Calculated properties

Within DFT (r2SCAN), V_O in a TaN(001)/a-HfO₂/TaN(001) stack (site coordinated to 3 Hf and 1 Ta, 2.1 Å from the electrode's surface plane at interface 1, 8.0×10¹³ cm⁻²) (remark: one site in one model; only its sign was checked against measurements) is found to have a change in the barrier to electrons at the gate electrode (positive when the effective work function goes up) of 0.07 eV. Within DFT (r2SCAN), F at the position of one O atom in amorphous Al₂O₃ between Pt(111) electrodes (site coordinated to 2 Al and 1 Pt, 2.5 Å from the electrode's surface plane at interface 1, 9.9×10¹³ cm⁻²) (remark: one site in one model; only its sign was checked against measurements) is found to have a change in the barrier to electrons at the gate electrode (positive when the effective work function goes up) of -0.15 eV. Within hybrid DFT (HSE06), O on N's site in a stack of amorphous HfO2 between TiN(111) electrodes with 5.2 more O per nm² (1.1 Å inside the electrode from interface 1, at a site bonded to 6 Ti, 8.6×10¹³ per cm²) (remark: one site in one model; run without spin; only its sign was checked against measurements) is found to have a change in the barrier to electrons at the gate electrode (positive when the effective work function goes up) of 0.01 eV. Within LAK, an O vacancy in an O-enriched stack of amorphous Al₂O₃ between Mo(110) electrodes, 6.2 extra O per nm² (site coordinated to 1 Al and 3 Mo, 1.2 Å from the electrode's surface plane at interface 1, 8.9×10¹³ cm⁻²) (remark: one site in one model; only its sign was checked against measurements) is found to have a change in the barrier to electrons at the gate electrode (positive when the effective work function goes up) of -0.05 eV. Within LAK, Nb at the position of one Hf atom in amorphous HfO₂ between Ru(0001) electrodes (site coordinated to 5 O and 3 Ru, 2.5 Å from the electrode's surface plane at interface 1, 10.5×10¹³ cm⁻²) (remark: one site in one model; only its sign was checked against measurements) is found to have a change in the barrier to electrons at the gate electrode (positive when the effective work function goes up) of 0.14 eV. Within LAK, Al occupying one Hf site in a monoclinic HfO₂(010) stack with W(110) top and bottom electrodes and extra O at an areal density of 5.6 nm⁻² (in the m-HfO₂ dielectric, 3.0 Å from the terminating plane of the electrode at interface 1, first shell of 6 O, density per area 9.4×10¹³ cm⁻²) (remark: one site in one model; another form of the defect shifts it differently; only its sign was checked against measurements) is found to have a change in the barrier to electrons at the gate electrode (positive when the effective work function goes up) of 0.10 eV. Within DFT-PBEsol, oxygen vacancy in Pt(111)/amorphous HfO₂/Pt(111) capacitor stack (site coordinated to 2 Hf and 1 Pt, 2.1 Å from the electrode's surface plane at interface 1, 9.9×10¹³ cm⁻²) (remark: one site in one model; includes a wider rearrangement of the stack; only its sign was checked against measurements) is found to have a change in the barrier to electrons at the gate electrode (positive when the effective work function goes up) of -0.25 eV. interstitial O in a stack of amorphous Al₂O₃ between W(110) electrodes with 6.2 more O per nm² (1.4 Å from the terminating plane of the electrode at interface 1, density per area 8.8×10¹³ cm⁻²) was studied in DFT (r2SCAN) (remark: one site in one model; only its sign was checked against measurements), where its change in the barrier to electrons at the gate electrode (positive when the effective work function goes up) equals 0.20 eV. N on O's site in a stack of orthorhombic Hf0.5Zr0.5O2 between W(001) electrodes (1.9 Å from the electrode's outer plane at interface 1, at a site bonded to 2 Hf + 1 W, 7.5×10¹³ per cm²) was studied in DFT (r2SCAN) (remark: one site in one model; only its sign was checked against measurements), where its change in the barrier to electrons at the gate electrode (positive when the effective work function goes up) equals 0.07 eV. Within DFT (r2SCAN), a V_N in an a-SiO₂ stack with TiN(001) electrodes on both sides and 1.7 excess O/nm² (at a depth of 4.2 Å into the electrode from interface 1, bonded to 6 Ti, 8.6×10¹³ cm⁻²) (remark: one site in one model; only its sign was checked against measurements) is found to have a change in the barrier to electrons at the gate electrode (positive when the effective work function goes up) of 0.00 eV. Within DFT (r2SCAN), an O vacancy in an O-enriched stack of amorphous SiO₂ between W(110) electrodes, 1.8 extra O per nm² (distance to the outermost electrode plane 3.9 Å, interface 1, in am-SiO₂, coordination 2 Si, sheet density 8.8×10¹³ cm⁻²) (remark: one site in one model; only its sign was checked against measurements) is found to have a change in the barrier to electrons at the gate electrode (positive when the effective work function goes up) of -0.07 eV. Within DFT (r2SCAN), an nitrogen vacancy in a stack of (010)-oriented monoclinic ZrO₂ between two TiN(001) electrodes (outermost electrode layer at interface 1, site coordinated by 5 Ti, 9.2×10¹³ cm⁻²) (remark: one site in one model; the oxide holds a little charge at the Fermi level; only its sign was checked against measurements) is found to have a change in the barrier to electrons at the gate electrode (positive when the effective work function goes up) of -0.07 eV. the Cl_O substitution in the Ti₃AlC(001)/amorphous HfO₂/Ti₃AlC(001) sandwich (site coordinated to 1 Al and 2 Hf, 1.9 Å from the electrode's surface plane at interface 1, 7.2×10¹³ cm⁻²) was studied in hybrid DFT (HSE06) (remark: one site in one model; includes a wider rearrangement of the stack; run without spin; only its sign was checked against measurements), where its change in the barrier to electrons at the gate electrode (positive when the effective work function goes up) equals -0.04 eV. Nb on Si's site in a stack of amorphous SiO2 between Ru(0001) electrodes with 1.1 more O per nm² (2.5 Å from the electrode's outer plane at interface 1, at a site bonded to 4 O, 10.5×10¹³ per cm²) was studied in hybrid DFT (HSE06) (remark: one site in one model; run without spin; only its sign was checked against measurements), where its change in the barrier to electrons at the gate electrode (positive when the effective work function goes up) equals -0.23 eV. Within DFT (r2SCAN), Cl on O's site in a stack of amorphous SiO2 between Mo(110) electrodes with 1.8 more O per nm² (2.0 Å from the electrode's outer plane at interface 1, at a site bonded to 2 Mo + 1 Si, 8.9×10¹³ per cm²) (remark: one site in one model; the defect moves or rebonds away from this site; includes another atom's leaving its site; includes a wider rearrangement of the stack; only its sign was checked against measurements) is found to have a change in the barrier to electrons at the gate electrode (positive when the effective work function goes up) of 0.12 eV. Within DFT (r2SCAN), the F_O substitution in the TiN(001)/amorphous Ta₂O₅/TiN(001) sandwich (site coordinated to 2 Ta and 1 Ti, 2.0 Å from the electrode's surface plane at interface 1, 8.6×10¹³ cm⁻²) (remark: one site in one model; includes another atom's leaving its site; includes a wider rearrangement of the stack; another form of the defect shifts it differently; the oxide holds a little charge at the Fermi level; only its sign was checked against measurements) is found to have a change in the barrier to electrons at the gate electrode (positive when the effective work function goes up) of 0.20 eV. Al occupying one Hf site in a monoclinic HfO₂(010) stack with Mo(110) top and bottom electrodes and extra O at an areal density of 5.6 nm⁻² (in the m-HfO₂ dielectric, 3.3 Å from the terminating plane of the electrode at interface 1, first shell of 7 O, density per area 9.4×10¹³ cm⁻²) was studied in DFT (r2SCAN) (remark: one site in one model; includes another atom's leaving its site; only its sign was checked against measurements), where its change in the barrier to electrons at the gate electrode (positive when the effective work function goes up) equals 0.05 eV. an O vacancy in a stack of orthorhombic Hf0.5Zr0.5O2 between TiN(111) electrodes with 5.6 more O per nm² (3.8 Å from the electrode's outer plane at interface 2, in the orthorhombic Hf0.5Zr0.5O2, at a site bonded to 1 Hf + 2 Zr, 6.3×10¹³ per cm²) was studied in hybrid DFT (HSE06) (remark: one site in one model; includes a false magnetism of the electrode; only its sign was checked against measurements), where its change in the barrier to electrons at the gate electrode (positive when the effective work function goes up) equals 0.03 eV. the La_Al substitution in the TiN(001)/amorphous Al₂O₃/TiN(001) sandwich (site 3.0 Å from the electrode's outer plane (interface 1), 4 O neighbours, 8.6×10¹³ /cm²) was studied in hybrid DFT (HSE06) (remark: one site in one model; includes a wider rearrangement of the stack; only its sign was checked against measurements), where its change in the barrier to electrons at the gate electrode (positive when the effective work function goes up) equals 0.11 eV. Within DFT (r2SCAN), an O vacancy in a stack of amorphous SiO2 between TaN(001) electrodes with 4.0 more O per nm² (2.0 Å from the electrode's outer plane at interface 2, at a site bonded to 1 Si + 1 Ta, 8.0×10¹³ per cm²) (remark: one site in one model; only its sign was checked against measurements) is found to have a change in the barrier to electrons at the gate electrode (positive when the effective work function goes up) of 0.12 eV.